Simulation summary

Task: estimate the ωB97X-D3(BJ) result for gaseous MoCl5(OSiMe3)⁻ (doublet, anion of: pentachloro(trimethylsiloxo)molybdenum).
Answer: shortest center-to-ligand Mo-Cl distance 2.321 Å, maximum Mo–Cl distance (central atom to ligand) 2.400 Å, internuclear separation R(Mo–O) 1.795 Å, min ∠Cl-Mo-Cl 86 deg, θ_max(Cl–Mo–Cl) 179 deg and smallest Cl–Mo–O bond angle 87 deg

Q: What does r2SCAN meta-GGA give for C on As's site next to S on As's site in zinc-blende GaAs (space group F-43m) (charge 0, Cs symmetry, local vibrational mode: the 2nd highest of 3)?
A: The mode kinetic energy fraction on the defect C is 0.94, the fraction of the mode's kinetic energy on a Ga atom 2.06 Å from the defect's C atom (larger fraction of 2 such atoms) is 0.03, the lower of the kinetic energy distribution (KED) fractions for the 2 gallium atoms 2.06 Å from the defect's carbon is 0.03 and the angle of the mode eigenvector to a ⟨110⟩ axis at the defect's carbon atom is 0 deg.